First-principles data

PBEsol on HSE06 geometries gives an As dangling bond (backed by one Al, one Ga and one In) with added OH (charge -2; 0.1 Å into the In0.5Ga0.5As from the interface; nearest its centre are H at 1.2 Å, O at 1.3 Å and Al at 1.6 Å) in a stack of Al2O3 on arsenic-terminated (001) In0.5Ga0.5As (remark: atoms' shifts narrowly missed their lab check; one small model of the interface; the alloy is an ordered stand-in; the passivant doesn't stay bonded at the defect; the defect has rebonded away from its first site) an initial-state Al 2p binding-energy shift caused by the defect (one atom 3.2 Å from the defect's centre) of -0.37 eV, an initial-state O 1s binding-energy shift caused by the defect (one atom 3.5 Å from the defect's centre) of -0.53 eV, an initial-state Al 2p binding-energy shift caused by the defect (one atom 3.6 Å from the defect's centre) of -0.47 eV, an initial-state As 3d binding-energy shift caused by the defect (one atom 3.7 Å from the defect's centre) of -0.27 eV, an initial-state In 3d binding-energy shift caused by the defect (one atom 3.7 Å from the defect's centre) of -0.21 eV and an initial-state Al 2p binding-energy shift caused by the defect (mean over 2 atoms 3.8 Å from the defect's centre) of -0.32 eV.

PBEsol on HSE06 geometries gives an O vacancy with added 2 H (charge +4; 1.7 Å into the amorphous Al2O3 from the interface at the Ga face (0001) of GaN; nearest its centre are O at 1.0 Å, Al at 1.4 Å and H at 2.0 Å) in a stack of Al2O3 layer on the (0001) surface of GaN (remark: atoms' shifts narrowly missed their lab check; one small model of the interface; the glass has partly ordered; includes a wider rearrangement of the stack; the passivant doesn't stay bonded at the defect) an initial-state Al 2p binding-energy shift caused by the defect (one atom 3.6 Å from the defect's centre) of 1.89 eV, an initial-state O 1s binding-energy shift caused by the defect (one atom 3.7 Å from the defect's centre) of 1.28 eV, an initial-state O 1s binding-energy shift caused by the defect (one atom 3.8 Å from the defect's centre) of 1.21 eV, an initial-state Al 2p binding-energy shift caused by the defect (one atom 3.8 Å from the defect's centre) of 1.41 eV, an initial-state Al 2p binding-energy shift caused by the defect (one atom 3.9 Å from the defect's centre) of 1.45 eV and an initial-state O 1s binding-energy shift caused by the defect (one atom 3.9 Å from the defect's centre) of 1.50 eV.